perovskite-phase SrZrO3 with 1 scandium and 1 tantalum co-substituted for zirconium in every 8 formula units, most favorable arrangement found, cell and ions relaxed, space group P-1, referred to pseudo-cubic axes a ≤ b ≤ c by PBEsol (remark: the same calculation in PBEsol on the r2SCAN+rVV10 structure missed its lab check) → aa component of the electronic dielectric tensor 4.66, relative permittivity at optical frequencies for E ∥ b 4.70, optical permittivity ε∞ along c 4.71